Simulation summary

amorphous InGaZnO4 of low density (4.75 g/cm³), O atom (neighbours Zn at 1.94 Å (which has 3 O), Zn at 2.06 Å (3 O), In at 2.20 Å (5 O), In at 2.21 Å (5 O); 2.78 Å from the defect) at an O vacancy (charge +2; the missing O was bonded to 1 In and 3 Zn; nearest metals In at 2.0 Å, Zn at 2.0 Å, Zn at 2.3 Å, Zn at 3.1 Å and Zn at 3.2 Å) / r2SCAN ΔSCF (remark: not checked against measurements; a learned potential made the glass; without the cell's charged background, about 0.2 eV higher per unit of positive charge) / O 1s core-level shift (CLS) from the mean O binding energy in the pristine film 0.45 eV
monoclinic hafnia (P2₁/c), Zr_Hf-V_O associate, O site, CN = 4 (Hf), d_avg = 2.20 Å, M = 0 μB (q = 0), 1 μB (q = -1) / DD-r2SCAN (remark: such barriers missed their lab check, and real ones can be far lower) / Marcus barrier height for electron trapping at the defect with charge 0 0.01 eV
SiI₃ adsorbed on the silicon-terminated (112) face of tetragonal MoSi₂ already carrying 7.3 silicon adatoms per square nanometer, slab cell with a surface area of 1.24 nm² / rev-vdW-DF2 (remark: this method missed its lab check on clean surfaces; the surface itself rearranges; the layer rearranges into a lower form than its reference; the search may have missed a lower arrangement of the layer) / formation energy taking HI(g), SiH₄(g) and H₂(g) as reference states -3.39 eV / shift in adsorption energy vs. the clean surface (positive if weaker) 0.19 eV
gas-phase dissociative electron attachment e⁻ + AsH(tBu) → As(tBu) + H⁻ / ωB97M-V//ωB97X-D3(BJ) (remark: not checked against measurements) / thermochemical reaction threshold ΔE(0 K) 2.17 eV
reaction Ir(MeCp)(cod)* + O* → Ir(cyclo[CCH2CH2CHCHCH2CH2CH])(MeCp)* + OH* on Ir(111), cod: 1,5-cyclooctadiene / harmonic transition-state theory on RPBE//rev-vdW-DF2 (remark: a lower path, on which other bonds change too, may exist) / log10 of the forward rate constant in s⁻¹ at 200 °C, per site at unit coverages -0.8 / log10 of the forward rate constant in s⁻¹ at 300 °C, per site at unit coverages 1.6 / log10 of the forward rate constant in s⁻¹ at 400 °C, per site at unit coverages 3.4 / log10 kb (s⁻¹ per site, unit coverages) at 300 °C -5.1
first activated complex in the rupture of the Si-O bond of the SiO₂ model cluster SiF₃-OSi(OH)₃ by the combined action of HF and H₃O⁺ in aqueous medium, 3 further explicit waters, etchant at 1 mol/L, its parts already together, associative path; at this point: Si-F forms / ωB97M-V/SMD//B3LYP-D4 / Wiberg bond index of the Si–O bond to the leaving group 0.75 / IAO charge on the central Si atom 2.12 e / IAO partial charge of the leaving oxygen atom -1.02 e / Wiberg bond order (WBO) of the forming silicon–fluorine bond 0.13
neutral complex [Cd(C₂H₆O₇P₂)(H₂O)₄] in water, octahedral, singlet, ligand bound by 2 phosphoryl O, protonated at alcohol O and phosphoryl O ×2; ligand, in any protonation state: 1-hydroxyethane-1,1-diphosphonate / ωB97M-V/SMD//B3LYP-D4 with no outer waters / Cd IAO atomic charge 1.59 e / intrinsic atomic orbital charge on the 1-hydroxyethane-1,1-diphosphonate ligand -1.68 e / average net charge per water ligand from IAO population analysis 0.02 e / q_IAO(most positive H) 0.433 e
NH₂/NH-terminated amorphous Si₃N₄ (4.3 NH₂/nm², 4.3 NH/nm²), reaction CHO2* + H* → HCOOH at a full inhibitor layer of HCOOH (bound by HCOOH + NH2* → CHO2* + NH3; 4.3 per nm²), in-plane cell area 1.16 nm² / transition-state theory on ωB97M-V//r2SCAN+rVV10 (remark: r2SCAN+rVV10 missed its lab check on layers' densities and losses; its edge-sharing tetrahedra may be unusually reactive; no saddle was found; one patch of a glass that a learned potential made; the loss may only thin the layer; the slab has a lower form; with estimated vibrations) / log10(r_net / s⁻¹) per site at 150 °C, competing reactions neglected -41.4 / log10(r_net / s⁻¹) per site at 250 °C, competing reactions neglected -30.3 / log10(r_net / s⁻¹) per site at 350 °C, competing reactions neglected -22.8 / log10(r_net / s⁻¹) per site at 450 °C, competing reactions neglected -17.4